Computed values

- NbWS2Se2 (P3m1), V substituting for W, 1 in 4: PBE+D3(BJ) (remark: doubtful) density of electronic states g(E) within roughly 0.4 eV on either side of the Fermi level 0.512 states/eV per atom